DFT results

We ran r2SCAN+rVV10 on I-42d CuInS2(110) with a F-43m BP(110) overlayer and found that its work per unit area to separate the interface into two free surfaces is 1.16 J m-2, its minimum interfacial distance is 1.89 Å and its dipole potential step across the interface is 0.508 eV. When R-3m NaN3(01-12) with a R3c Ag3AsSe3(11-20) overlayer is calculated with r2SCAN+rVV10, the work per unit area to separate the interface into two free surfaces is 0.282 J m-2, the minimum interfacial distance is 2.35 Å and the dipole potential step across the interface is 0.861 eV. We ran r2SCAN on Sn2Al2Sr3 (space group Immm) and found that its net magnetization is 0.00 Bohr magnetons per atom. When R-3m Sr3V2O8(0001) with an Im-3m Ta(110) overlayer is calculated with r2SCAN+rVV10, the minimum interfacial distance is 1.93 Å and the dipole potential step across the interface is 4.30 eV. We ran HSE06 + SOC on the interface of MgSe with AlSb, (110) orientation, at the in-plane lattice constant of GaAs0.125Sb0.875 and found that its barrier height for holes going from MgSe to AlSb is -2.39 eV, its theoretical Eg(MgSe) is 3.31 eV and its theoretical Eg(AlSb) is 1.25 eV. When I4/mcm SrS2(112) on P42/mnm GeO2(100) is calculated with r2SCAN+rVV10, the work per unit area to separate the interface into two free surfaces is 0.813 J m-2, the minimum interfacial distance is 2.38 Å and the dipole potential step across the interface is -1.65 eV. When R-3c ScBO3(10-14) with a Pm-3n Mo3Ge(100) overlayer is calculated with r2SCAN+rVV10, the minimum interfacial distance is 2.17 Å and the dipole potential step across the interface is 0.801 eV. When amorphous Al1O1.09N0.27 on GaN is calculated with dielectric-dependent PBE0 (remark: a learned potential made the glass), the theoretical energy gap of the insulator is 5.92 eV. When P63/mmc MoSe2(0001) with a P-3m1 ZrSe2(0001) overlayer, coincidence cell 2 is calculated with r2SCAN+rVV10, the work per unit area to separate the interface into two free surfaces is 0.295 J m-2, the minimum interfacial distance is 3.48 Å and the dipole potential step across the interface is 0.254 eV. We ran r2SCAN+rVV10 on Pnma SrCO3(100) with a R-3 Y6WO12(10-11) overlayer and found that its work per unit area to separate the interface into two free surfaces is 0.979 J m-2, its minimum interfacial distance is 2.27 Å and its dipole potential step across the interface is -0.0525 eV. When Pb(111) on top of anatase-type TiO2(001) is calculated with r2SCAN+rVV10, the interface spacing is 1.96 Å. We ran r2SCAN+rVV10 on Fm-3m Pb(100) on P21/c As2S3(010) (remark: this method failed a lab check: work of separation) and found that its work per unit area to separate the interface into two free surfaces is 0.400 J m-2. When P3112 V6C5(0001) with a Fm-3m Pt(111) overlayer is calculated with r2SCAN+rVV10, the work per unit area to separate the interface into two free surfaces is 4.84 J m-2, the minimum interfacial distance is 1.92 Å and the junction contact potential is 0.331 eV. When Pnma IrGe(001) on C2/m Gd3BiO3(001) is calculated with r2SCAN+rVV10 (remark: this method failed a lab check: work of separation), the work per unit area to separate the interface into two free surfaces is 1.53 J m-2. When a Fm-3m LaTe(100)/I-42m Cu2ZnGeS4(001) stack is calculated with r2SCAN+rVV10 with HSE06 band edges (remark: this method failed a lab check: a barrier's change between two metals on one substrate), the Ec − EF at the interface is 0.710 eV and the EF − Ev at the interface is 0.952 eV. When Ba4O3 (space group R-3m) is calculated with r2SCAN, the D_calc is 5.40 g/cm^3, the decomposition energy (negative if stable) is 57 meV/atom, the cohesion energy is 4.70 eV atom⁻¹ and the D(EF) is 0.40 per eV per atom.